Relaxed structures from a DFT study of the aqueous cleavage of the In-N bond of In(OH)2(H2O)-NH2 (a cluster model of InN) by OH⁻; 3 further explicit waters, hydrolysis

They can include metastable forms and fragments. Learned potentials proposed many of the starting structures.

The products' complex (13 H, 1 In, 1 N and 7 O atoms, charge -1, singlet), relaxed in B3LYP-D4 in a continuum of water:
22
pbc="F F F"
O 1.749 -0.393 -1.232
In -1.231 0.407 0.238
O -2.925 0.76 1.407
O -1.921 1.343 -1.572
N 2.068 -1.338 1.876
O 0.541 1.556 0.322
O 0.108 0.909 -3.296
O -0.467 -0.593 2.2
O -0.72 -1.472 -0.584
H 1.518 0.396 -0.681
H -3.539 1.301 0.89
H -0.673 1.069 -2.694
H -2.762 0.949 -1.847
H 2.258 -2.322 2.081
H 2.744 -0.788 2.412
H 0.754 0.459 -2.715
H 2.276 -1.188 0.884
H 0.954 -0.964 -1.08
H 0.519 -0.878 2.117
H -0.504 0.02 2.95
H 0.433 2.337 -0.241
H -1.18 -1.571 -1.432
